DFT results

V_Ge near the fully strained Si0.5Ge0.5/Si(001) heterointerface, Si0.5Ge0.5 side of interface 1, d = 2.1 Å, NN = 2 Ge + 2 Si / HSE06 (remark: one site in one model; shallow levels aren't counted) / most stable defect charge state with the Fermi energy at the valence-band maximum of Si0.5Ge0.5: 0.00 e / stable charge q at the Si0.5Ge0.5 conduction-band edge Fermi level position: -2 e
half-monolayer (2×1) phase of O in triply coordinated sites on Mo(110), N atom (bonded to H and 2 C) of intact adsorbed imidazole, areal coverage of 0.89 per square nanometer / r2SCAN on r2SCAN+rVV10 geometries (remark: at best metastable, as a reacted form is lower) / ground-state Bader charge of N: -1.32 e / Q_Bader of N (final state, incl. core-hole charge): -1.25 e / adsorbate Bader electron gain in the core-hole state (overstates charge transfer): 0.73
orthorhombic SrAu2 in Imma, r²SCAN geometry, a < b < c setting / r2SCAN+SOC + Boltzmann transport with a constant mean free path (remark: the same calculation in r2SCAN missed its lab check) / 1/(e·abs(mean RH)) at 295 K: 2.03 ×10²² cm⁻³ / carrier Hall mobility normalised to a mean free path of 1 nm at 295 K: 1.56 cm²/(V s)
BHCl2 adsorbed on Rh(111) / detailed balance with unit sticking on rev-vdW-DF2 (remark: this method missed its lab check on binding energies) / common logarithm of the desorption rate coefficient k_des in s⁻¹ at 200 °C: -1.8 / common logarithm of the desorption rate coefficient k_des in s⁻¹ at 300 °C: 1.4 / common logarithm of the desorption rate coefficient k_des in s⁻¹ at 400 °C: 3.6
Pca2₁ ZrO2 with Gd on 6.25% and Nb on 6.25% of the cation sites, relaxed lattice parameters and positions (zero stress), one Zr28Gd2Nb2O64 SQS, no configurational averaging / r2SCAN (remark: not checked against measurements; 4f levels left out) / calculated band-gap energy (counting any defect levels): 3.6 eV
clean Cu(111), reaction Hf(NMe2)4 → C8H23HfN4* + H* (by C-H scission; Hf(NMe2)4 = tetrakis(dimethylamido)hafnium) at a full inhibitor layer of pyridine (bound by pyridine → C5H4N* + ½ H2; 4.7 per nm²), less one molecule per cell,, lateral cell area 1.48 nm², under 10 Pa of gas / transition-state theory on optB88-vdW//r2SCAN+rVV10 (remark: not checked against measurements; from a constrained structure, not a true saddle; with estimated vibrations) / activation energy for reaction out of the adsorbed state from the Arrhenius equation at 250 °C: 1.48 eV / log10(k/s⁻¹) from the adsorbed state at 250 °C: -4.3 / log10 of the reaction probability per impingement at T = 250 °C: -13.3
gaseous Ta(OH), name: hydroxotantalum / B2GP-PLYP-D3(BJ)//ωB97X-D3(BJ) (remark: not checked against measurements; spin-contaminated) / IE_v: 6.81 eV / electron affinity at the fixed neutral geometry: 0.30 eV / EA (adiabatic): 0.44 eV / E(neutral) − E(anion) at the anion's equilibrium geometry: 0.41 eV
the aqueous cleavage of the Al-O bond of [AlF2(H2O)3-OH2]⁺ by water, 3 further explicit waters, in pure water, water exchange / B3LYP-D4/C-PCM (remark: this method missed its lab check; ωB97M-V's barriers on metals are below measured ones) / Gibbs free energy rise ΔG (25 °C, between the two barrier-defining points of ωB97M-V): 25.7 kJ mol⁻¹
SiH2SiH2 adsorbed on Si/Ti-terminated C54-TiSi2(131) (axes a < b < c) / rev-vdW-DF2 (remark: some starts fell apart, so it may be short-lived) / net Bader charge of the adsorbate: -0.50 e / ΔΦ_ads at an area of 1.11 nm² per adsorbate: 0.04 eV / highest adsorbate normal-mode frequency (harmonic approximation): 2124 cm^-1
amorphous InGaZnO4, O atom (bonded to 1 In, 1 Ga and 2 Zn at 1.93 to 2.24 Å), defect-free, quenched sample 6 / r2SCAN with semicore states (remark: such values missed their lab check; a learned potential made the glass) / ¹⁷O quadrupole coupling constant (C_Q): -0.98 MHz
O vacancy with added F near the amorphous Al2O3/amorphous InGaZnO4 interface, distance from interface 2 into the amorphous Al2O3: 2.0 Å / HISS (remark: one site in one model; a lower structure may be missing; not checked against measurements) / ΔE of the passivation reaction with F2 molecules as reference, EF = midgap of a-InGaZnO4 (ΔE < 0 exothermic): -3.34 eV / reaction energy of passivation by HF with release of 1/2 H2, Fermi level at midgap of amorphous InGaZnO4 (negative = exothermic): -0.30 eV
polar orthorhombic (Pca21) Hf0.5Zr0.5O2 with Al on 3.12% of the cation sites and Ta on 3.12% of the cation sites, stress-free, one quasi-random Hf15Zr15AlTaO64 cell, single domain, axis 1 the long one and 3 along the polarization as counted from fluorite / r2SCAN+rVV10 (remark: not checked against measurements) / d33: -2.3 pm/V / d31: -4.0 pm/V / d32: -2.3 pm/V / d15: -3.7 pm/V / d24: 7.8 pm/V / thin-film piezoelectric coefficient d33,f along c, substrate-clamped: -4.11 pm/V
breaking of the Y-O bond in a cluster model of Y2O3, Y(OH)2(H2O)-OY(OH)2(H2O), on reaction with HF2⁻ in the aqueous phase, extra explicit waters: 3, etchant: 1 M, path: new group binds to the metal first / ωB97M-V/SMD//B3LYP-D4 (remark: this method missed its lab check; includes the metal's uptake of water; the metal may hold too few waters; forms with a further bridge, which can be much lower, were left out) / relative electronic energy of the pre-reactive complex (separated reactants set to zero): -164.1 kJ mol⁻¹ / electronic energy of TS1 (Y–F bond formation) relative to the isolated reactants: -156.8 kJ mol⁻¹ / electronic energy of the 1st intermediate (target bond intact, non-water ligand added to the metal) minus the sum of the electronic energies of the isolated reactants: -217.3 kJ mol⁻¹ / Eel(TS2, Y–F forming) − Eel(separated reactants): -176.2 kJ mol⁻¹ / electronic energy, with respect to the isolated reactants, of the second intermediate with the bond unbroken and a new group other than H2O bound to the metal centre: -234.1 kJ mol⁻¹ / relative electronic energy of TS3 (Y-O scission, separated reactants set to zero): -183.7 kJ mol⁻¹
pyridine adsorbed on Si0.5Ge0.5(100), with OH on each dimer's Si and H on its Ge, on alternate sides of the row, molecular adsorption, coverage 0.82 nm⁻² / rev-vdW-DF2//r2SCAN+rVV10 (remark: not checked against measurements; one random arrangement of the alloy) / electronic adsorption energy ΔE_ads, exothermic negative: -0.77 eV
interstitial H near the interface of SiO2 on Si0.75Ge0.25(001) strained to Si, 6.8 Å into the Si0.75Ge0.25 from interface 2, bonded to 1 Ge + 1 Si at charge +1, bonded to 1 Si at charge -1 / HISS (remark: one site in one model; a metastable level in HSE06; the same calculation in HSE06 missed its lab check) / +1/0 CTL relative to the Si0.75Ge0.25 VBM: 0.90 eV
shorted thin-film capacitor of wurtzite-structured Al0.67Sc0.33N(0001) with Ti-terminated TiN(111) as top and bottom electrodes, 8 cation planes thick, ordered alloy with zigzag chains of the rarer cation, rock-salt TiN strained to fit the film, abrupt single-domain model, with 2/3 N added for each outermost cation at its top interface, polarized toward the top interface / RPBE on r2SCAN+rVV10 geometries (remark: not checked against measurements; the electrode is strained by up to 5.6%) / E⊥ in the film (normal to the film plane, negative if opposing P): 5.9 MV/cm
gas-phase ligand-exchange reaction MoCl5 + SiH3N(CH3)2 → Mo(N(CH3)2)Cl4 + SiH3Cl / PBE0-D3(BJ)//ωB97X-D3(BJ) (remark: not checked against measurements) / enthalpy barrier at 298 K with respect to the free reactants on the doublet potential energy surface: 0.3 kJ mol⁻¹
gas-phase release of a singly charged fluorine cation from SO2F2⁺ to form SO2F / ωB97M-V//ωB97X-D3(BJ) (remark: not checked against measurements) / E_diss at 0 K: 9.08 eV
amorphous Si3N4 with 4.3 NH2 and 4.3 NH per nm², reaction N-H* + HfCl4 → N-HfCl3* + HCl at a full inhibitor layer of butyltrihydroxysilane (bound by Si(nBu)(OH)3 + NH2* → SiC4H11O3* + NH3; 3.4 per nm²), 1.16 nm² cell / rev-vdW-DF2//r2SCAN+rVV10 (remark: not checked against measurements; its edge-sharing tetrahedra may be unusually reactive; one patch of a glass that a learned potential made; the slab has a lower form) / reaction energy from the separated reactants to the adsorbed products: 1.19 eV
wurtzite gallium nitride, Sb-on-Ga substitution (Sb_{Ga}), lowest-energy configuration for each charge state / HSEsol (remark: not checked against measurements) / P_min (q = +1, EF at VBM), lowest principal value of the elastic dipole tensor Pij (P > 0 for expansion): 11.9 eV / second-largest principal value of the elastic dipole tensor Pij at q = +1 with the Fermi level at the valence band edge (positive sign for expansion): 13.2 eV / P_max(q = +1, EF = E_VBM), largest eigenvalue of the elastic dipole tensor (positive = expansion): 13.2 eV
Ruddlesden-Popper-type Sr3Ti2O7 with 2 K and 2 Ta substituting for Sr and Ti, respectively, per 2 formula units, lowest arrangement found, stress-free, space group C2, the ideal Ruddlesden-Popper cell's axes a ≤ b / LDA (remark: not checked against measurements; includes local shifts around the defects) / polar displacement parallel to a averaged over titanium sites: 0.000 Å / avg. Ti polar shift ∥ b: 0.000 Å / mean Ti polar displacement ⟨uc⟩: 0.111 Å / ionic polarisation using formal charges: 11.6 μC/cm2
C-type scandium oxide, Al-on-Sc substitution (Al_{Sc}), site 8a, first shell 6 × O at 2.12 Å on average, μi = μi(elemental) / r2SCAN with HSE06 band edges (remark: not checked against measurements) / defect formation enthalpy with the Fermi energy at midgap: 2.02 eV / defect charge state q (EF at midgap): 0.00 e
antipolar orthorhombic (Pbca) HfO2 with Si on 18.8% of the cation sites, stress-free, one quasi-random Hf26Si6O64 cell / r2SCAN+rVV10 / Q_Bader(Si), mean: 3.30 e / Q_Bader(Hf), mean: 2.73 e / Q_Bader(O), mean: -1.42 e
Al2O3-on-germanium system with (001) substrate orientation, O atom (bonded to 1 Ge at 1.72 Å and 1 Al at 1.78 Å with an angle of 164°; 1.4 Å into the amorphous Al2O3 from the interface) in a stack / r2SCAN ΔSCF on HSE06 geometries (remark: atoms' shifts narrowly missed their lab check; one small model of the interface) / O 1s CLS vs. mean BE inside a-Al2O3: -0.91 eV